DFT results

V_O in low-density a-InGaZnO<sub>4</sub> (4.75 g/cm³), 168-atom sample no. 4
functional: HSE06
remark: a learned potential made the glass; not checked against measurements; the RPA puts such levels lower in energy; corrected for the glass's own relaxation
E<sub>CBM</sub> − ε(+2/0), each charge state in its own ground-state site: 0.14 eV